LaZn4 (No. 63); r²SCAN+SOC; near-Fermi-level density of states (DOS, window half-width ≈ 0.2 eV): 0.528 states/eV per atom